| formula | space group | system | functional | result |
|---|---|---|---|---|
| Ga$_2$AlAsSb$_2$ | Pm, no. 6 | substitutional magnesium impurity at the gallium site (site 1 of 4), 1/8 substitution | r2SCAN | lattice parameter along the a axis 7.357 angstrom; lattice parameter b 4.220 angstrom; c-axis lattice parameter 10.50 angstrom; ⟨d⟩ from the doped site to its 4 NNs 2.713 angstrom; change in cell volume per atom 1.060 % |
| MgCdSi$_2$P$_4$ | I$\bar{4}$, no. 82 | substitutional bismuth impurity at the cadmium site, 1/4 substitution | r2SCAN | lattice parameter along the a axis 5.804 angstrom; c-axis lattice parameter 10.13 angstrom; ⟨d⟩ from the doped site to its 4 NNs 2.749 angstrom; change in cell volume per atom 1.601 % |
| Mg$_2$Ga$_2$S$_5$ | P$\bar{3}$m1, no. 164 | - | r2SCAN+D3(BJ) | lattice parameter along the a axis 3.683 angstrom; c-axis lattice parameter 15.19 angstrom |
| HfOsAs | P31m, no. 157 | - | PBEsol | lattice parameter along the a axis 6.509 angstrom; c-axis lattice parameter 3.930 angstrom |
| Sn$_2$Ge$_9$Si | P3m1, no. 156 | substitutional gallium impurity at the tin site (site 1 of 2), 1/8 substitution | r2SCAN | lattice parameter along the a axis 4.086 angstrom; c-axis lattice parameter 20.10 angstrom; ⟨d⟩ from the doped site to its 4 NNs 2.438 angstrom; change in cell volume per atom -1.509 % |
| A15 Mo$_3$Sn | - | substitutional lutetium impurity at the tin site, 1/8 substitution | r2SCAN | lattice parameter along the a axis 5.106 angstrom; ⟨d⟩ from the doped site to its 12 NNs 2.881 angstrom; change in cell volume per atom 0.750 % |
| tristrontium dibismuthide | P$\bar{3}$m1, no. 164 | substitutional arsenic impurity at the bismuth site, 1/12 substitution | r2SCAN | lattice parameter along the a axis 5.563 angstrom; c-axis lattice parameter 7.550 angstrom; ⟨d⟩ from the doped site to its 8 NNs 3.451 angstrom; change in cell volume per atom -1.045 % |
| zircon-type scandium orthovanadate | - | substitutional hafnium impurity at the vanadium site, 1/8 substitution | r2SCAN | lattice parameter along the a axis 6.792 angstrom; c-axis lattice parameter 6.221 angstrom; ⟨d⟩ from the doped site to its 4 NNs 1.929 angstrom; change in cell volume per atom 2.033 % |